transition-state theory on rev-vdW-DF2//r²SCAN+rVV10 gives the etch step (*O)3SiF + HF(g) → (*O)2SiF2 + *OH (HF breaking the Si-O back bond) on OH-covered amorphous SiO2 (4.1 nm⁻²) (Si site, starting bonds (Å): F 1.59, O 1.60, O 1.63, O 1.63, cell 1.45 nm²) (remark: r2SCAN+rVV10 missed its lab check on barriers; one patch of a glass that a learned potential made; one site of one small amorphous model; the reference surface relaxed to a lower form; the surface is metastable, as it has a lower form) a log10 k_ads→TS (s⁻¹) at 25 °C, adsorbed state as reactant of -6.2 and a log10 k_ads→TS (s⁻¹) at 600 °C, adsorbed state as reactant of 6.1.